LDA gives In2PAs (space group P3m1) (+2% biaxial strain in the (0001) plane) an average volume per atom of 26.8 Å^3/atom. PBE predicts that Cu4SnSiO8 (space group F-43m) has an E_form of -1.06 eV per atom. PET-MAD-S 1.6 (machine-learned potential) gives Al2PAs (space group P3m1, #156) (-2% strain applied along the [0001] axis) an average volume per atom of 21.5 Å^3/atom. PBE gives YLuSi2O7 (space group C2, #5) a hole effective mass (harmonic mean over directions) of 2.671 m₀.